Task: estimate the r²SCAN result for ZrIr4Si2 (Pnma).
Answer: electric field gradient V_zz at Zr 5.08 ×10²¹ V/m², asymmetry parameter of the electric field gradient at Zr 0.69, magnitude of the Zr quadrupole coupling constant 21.6 MHz and highest ν_NQR(Zr) 6.02 MHz

Task: estimate the r²SCAN result for YInO3 (P63/mmc).
Answer: energy separation between the two highest valence bands 0.00 eV

Q: What does r²SCAN shifted to the HSE06 gap give for Rb2Li14Pb3O14 (Immm)?
A: The refractive index along the a axis at 589 nm is 1.93, the b-axis refractive index at 589 nm is 1.89 and the refractive index n_c at 589 nm is 1.89.

Task: estimate the r²SCAN result for β-rhodium(III) oxide.
Answer: distance between the nearest rhodium and oxygen atoms 2.01 Å